Simulation summary

## Fe2Ga2S5 in P6_3/mmc, hexagonal, freestanding sheet, layer count 1
r²SCAN+rVV10 results
remark: not the ground state
cleavage energy: 0.27 J/m²

## Ca2CoNiO2 in I-42m, tetragonal
TM results
magnetic moment: 0.18 μB per atom

## Ca2Pd4Ga3Sn in P-4m2, neutral Sn-on-Pd antisite (site 2 of 3), 30-atom cell
r²SCAN+SOC results
density of states within about 0.4 eV of the Fermi level: 0.425 states/eV per atom

## BeZnSe2 in Pna2_1, orthorhombic, bismuth atom occupying a selenium lattice site (Bi_Se) (site 1 of 2), 1/16 substitution
MS-PBEl results
net spin moment of the cell: 0.998 μB
largest spin moment on one atom: 0.272 μB

## Hf9Zr13Ta2N24 in P3, far pair
MS1 results
density of states within about 0.4 eV of the Fermi level: 0.265 states/eV per atom

## AgBiW2O8 in C2/m, neutral O vacancy (site 2 of 5), 24-atom cell
HSE results
calculated widest gap near the Fermi level: 2.030 eV
calculated gap between filled and empty levels: 2.030 eV

## (100) mercury selenide surface in Pmn2_1, orthorhombic, film 9.8 angstroms in thickness
PET-OMAD-S (machine-learned potential) results
surface energy: 0.00 J/m²

## HfZrBiSb, (11-20) surface slab, about 10 Å thick, with tin in place of the outermost bismuth
r²SCAN results
density of states within about 0.2 eV of the Fermi level: 0.615 states/eV per atom

## (001) CoGa2Al6 surface in Immm, orthorhombic, film 12.4 angstroms in thickness
r²SCAN+rVV10 results
surface energy: 1.14 J/m²

## Sc2NO in R-3m, rhombohedral, zirconium atom occupying a scandium lattice site (Zr_Sc), 1/26 substitution
r²SCAN results
substitution energy: 0.98 eV

## MgPd4Zn3 in P4/mmm, neutral Mg vacancy, 32-atom cell
r²SCAN results
density of states within about 0.4 eV of the Fermi level: 0.220 states/eV per atom

## Ir3Rh5 in Pmm2, neutral Ir vacancy (site 1 of 2), 32-atom cell, Rh-rich
r²SCAN results
formation energy: 1.85 eV

## lithium potassium sulfate in P6_3, hexagonal
SCAN+rVV10 results
calculated widest gap near the Fermi level: 5.922 eV
calculated gap between filled and empty levels: 5.922 eV

## MgCu5 in R32, (10-10) surface, 7.8 Å film
r²SCAN results
density of states within about 0.2 eV of the Fermi level: 0.321 states/eV per atom

## SbAsO3, neutral As-on-Sb antisite in a sheet, 30-atom cell
HISS results
remark: doubtful
electron affinity: 1.33 eV

## RhBi4 in C2/m, monoclinic, neutral nitrogen interstitial defect (N_i), 30-atom supercell, Rh-rich conditions
vdW-DF-cx results
remark: doubtful: it includes the strain energy of another functional's geometry
formation energy: 1.80 eV